At the LAK on r²SCAN geometries level, an In atom (bonded to 5 O; 3.55 Å from the defect) at an O vacancy holding two H (charge +2; as one H on metal and a hydroxyl; the missing O was bonded to 2 In, 1 Ga and 1 Zn; nearest metals In at 1.6 Å, Ga at 2.4 Å, In at 2.5 Å, Zn at 2.8 Å and In at 3.7 Å) in amorphous 4:1:1 indium-gallium-zinc oxide (remark: such values missed their lab check, which had only other elements; a learned potential made the glass) shows a quadrupole coupling C_Q of ¹¹⁵In of 143 MHz.
According to PBEsol + Boltzmann transport with a constant mean free path, jacutingaite (HgPt2Se3) (r2SCAN structure) (remark: the same calculation in r2SCAN missed its lab check) has an apparent carrier density from the size of the mean Hall coefficient at 295 K of 0.341 ×10²² cm⁻³ and a Hall mobility at 295 K per nm of mean free path of 2.62 cm²/(V s).
At the DFT-LDA level, t-phase ZrO2 (space group P42/nmc) with 12.5 cation% In and 12.5 cation% Ta (stress-free, one quasi-random Zr24In4Ta4O64 cell) (remark: the same calculation in r2SCAN+rVV10 missed its lab check) shows an energy relative to the polar Pca21 phase of 23.5 meV per formula unit.
At the rev-vdW-DF2 on r²SCAN+rVV10 geometries level, one Ar atom in amorphous phase of SiO2 (at one cell's bottleneck, in a ring of 7 Si and 7 O atoms, centred 2.08 Å from the nearest atom of the undisturbed glass, closest contact Ar to O 2.70 Å) (remark: not checked against measurements; a learned potential made the glass) shows a barrier to permeation (highest point of the easiest path through the glass, relative to the free gas) of 1.05 eV and a barrier to diffusion (highest point of the easiest path through the glass, relative to the lowest site) of 1.24 eV.
According to CCSD(T)//ωB97X-D3(BJ), the gas-phase dissociation GeHF3 → GeF3 + H (remark: not checked against measurements) has a bond dissociation energy at 0 K of 3.73 eV.
According to LAK on r²SCAN geometries, GaAs (F-43m) with Mg on 3.12% of the Ga sites (6.9×10²⁰ cm⁻³) (periodic array of neutral dopants, at the undoped r2SCAN lattice, no spin-orbit coupling) (remark: the same calculation in HSE06 missed its lab check) has a calculated change in the band gap (undoped host with as many holes in jellium) of 0.000 eV, a rise of the absorption edge (undoped host with as many holes in jellium) of 0.414 eV, an optical effective mass (undoped host with as many holes in jellium) of 0.427 m_e and a unscreened plasma energy (undoped host with as many holes in jellium) of 1.49 eV.
At the transition-state theory with Eckart tunneling on r²SCAN-D4//ωB97X-D3(BJ) level, the gas-phase reaction of RhH(CO)3 with HI giving the oxidative-addition product RhH2I(CO)3 (remark: the same calculation in ωB97M-V missed its lab check on rates; part of the path wasn't followed, so the barrier may be higher; overstated, as the saddle lies below the reactants; may be far slower at low pressure) shows a log10 of the rate constant in cm³ molecule⁻¹ s⁻¹ (100 °C, high-pressure limit) of -9.8, a log10 of the rate constant in cm³ molecule⁻¹ s⁻¹ (200 °C, high-pressure limit) of -10.3, a log10 of the rate constant in cm³ molecule⁻¹ s⁻¹ (300 °C, high-pressure limit) of -10.7 and a log10 of the rate constant in cm³ molecule⁻¹ s⁻¹ (400 °C, high-pressure limit) of -11.1.
At the LAK on r²SCAN geometries level, an O atom (bonded to 1 In, 1 Ga and 1 Zn; to 1 In, 1 Ga and 2 Zn without the defect; 2.06 Å from the defect) at interstitial H (charge +1; as a hydroxyl; nearest metals In at 2.5 Å, Zn at 2.5 Å, Zn at 2.5 Å, Ga at 2.9 Å and In at 3.2 Å) in amorphous 1:1:2 indium-gallium-zinc oxide (remark: such values missed their lab check; a learned potential made the glass; the sign means little, as η is near 1) shows a quadrupole coupling C_Q of ¹⁷O of 4.08 MHz.
At the HSE06 hybrid DFT level, Li on Ga's site in wurtzite GaN [P63mc] (charge -1, spin 1/2, about C3v symmetry, nucleus: N with 3 Ga at 1.94 Å, with the most spin) shows an isotropic ¹⁴N hyperfine coupling a of 30.0 MHz, an axial ¹⁴N hyperfine coupling b (A∥ = a + 2b) of 36.6 MHz, a quadrupole coupling eQVzz/h of ¹⁴N of 4.31 MHz, a field-gradient asymmetry η of 0.00, a net spin on the atom (in its Voronoi cell) of 0.789 electrons and a net s spin on the atom (in its PAW sphere) of 0.021 electrons.
At the DFT (PBEsol) level, the band of the C-H stretch of CH2 bonded to C and N (mixed with the symmetric C-H stretch of CH3 bonded to N; the lower in wavenumber of 2 such; 2 modes per cell) at the reacting site after the step Hf(NEtMe)4 → Hf(NEtMe)3* + NEtMe* on unpassivated Si(100) reconstructed into asymmetric dimers with p(2×2) periodicity (1.2 nm² cell) (remark: the product may have lower forms) shows a mean length of the stretching bonds of 1.116 Å.
According to r2SCAN meta-GGA, a vacancy of Cu next to interstitial H in Cu2O [Pn-3m] (in its lowest form at each charge) (remark: not checked against measurements) has a relaxation volume (charge 0) of -15.9 Å³, a slope of the formation energy with tensile biaxial strain in the (001) plane (charge 0) of 32 meV/%, a slope of the formation energy with tensile strain under uniaxial stress along [110] (charge 0, minimum over orientations) of -2 meV/% and a slope of the formation energy with tensile strain under uniaxial stress along [110] (charge 0, maximum over orientations) of 15 meV/%.
According to r2SCAN meta-GGA, a Ga atom (bonded to 4 O; 3.79 Å from the defect) at an O vacancy (charge 0; the missing O was bonded to 1 In, 1 Ga and 1 Zn; nearest metals Zn at 1.7 Å, Ga at 1.7 Å, In at 2.5 Å, Ga at 2.6 Å and In at 2.9 Å) in amorphous InGaZnO4 (remark: not checked against measurements; a learned potential made the glass; includes a lasting rearrangement of the glass; with the core hole its sign may differ) has an initial-state Ga 1s binding-energy shift (relative to its element's mean in the defect-free film) of -0.14 eV and an initial-state Ga 1s binding-energy shift (relative to the same atom without the defect) of -0.20 eV.